compound & space group & functional & density of states within about 0.4 eV of the Fermi level [states/eV per atom] \\
\hline
monoclinic platinum palladium silicide Pt6Pd4Si5 & C2, #5 & hybrid DFT (HSE06) & 0.256 \\